[r²SCAN] Sr3PbTe4 [Pmmm], neutral lead vacancy, cell size N_atoms = 32: mean radial displacement of the defect's first coordination shell (positive outward) = 0.113 angstrom, maximum host-atom displacement Δr_max = 0.243 angstrom
[r²SCAN] Zr5C3Sn2 [C2/m], N substituting for C (site 2 of 2), 1 in 9: ΔE_sub = -1.54 eV
[r²SCAN] LaSc3Zn4 [P4/mmm], neutral scandium vacancy (site 2 of 3), cell size N_atoms = 32: density of electronic states g(E) within roughly 0.4 eV on either side of the Fermi level = 0.819 states/eV per atom
[HSE] MgVN2 [R-3m]: net spin moment = 0.25 μB/atom
[vdW-DF] Sc3MnCu2Pb3 [Amm2]: net spin moment = 0.43 μB/atom
[r²SCAN] In3PAsSb [Pm], tellurium substitutional on arsenic (site 1 of 2), 1 of 4 replaced (remark: doubtful): ΔE_sub = 0.45 eV
[GGA-PBEsol] spinel Mg2VO4, platinum substitutional on magnesium, 1 of 8 replaced (remark: doubtful): average distance from the dopant site to its 6 nearest neighbors = 2.266 angstrom
[r2SCAN+D3(BJ)] TaSSe [R3m], sheet, 2 layers: cleaving energy = 0.46 J m⁻²
[GW (G0W0 from r2SCAN)] TiC2O6 [P2_1/c], boron substitutional on carbon, doped with 25% boron: calculated occupied-unoccupied gap = 2.644 eV
[r2SCAN+rVV10] Ti2CoCu3Al2 [Pm], neutral cobalt-on-copper antisite defect (next to 3 Al, 2 Co, 2 Cu and 2 Ti), 32-atom supercell, referenced to the pure elements: formation enthalpy = 0.17 eV
[GGA-PBEsol] RuCo2PtAl4(11-20) surface [R-3m], thickness t = 4.1 Å: avg. NN distance rNN = 2.512 angstrom, separation of the film's two opposite outermost atomic planes = 2.302 angstrom, shortest interatomic contact = 2.498 angstrom
[r2SCAN+SOC] Ca2Pd2Cu [Immm]: density of electronic states g(E) within roughly 0.4 eV on either side of the Fermi level = 0.340 states/eV per atom